Simulation summary

a-InZnO (In:Zn = 5:1), In atom (bonded to 6 O; to 5 O without the defect; 2.73 Å from the defect) at an O vacancy (charge +2; the missing O was bonded to 3 In and 1 Zn; nearest metals In at 2.2 Å, In at 2.3 Å, Zn at 2.7 Å, In at 2.7 Å and In at 3.4 Å) by HSE06 on r²SCAN geometries (remark: such values missed their lab check, which had only other elements; a learned potential made the glass) → C_Q (e²qQ/h) of ¹¹⁵In 290 MHz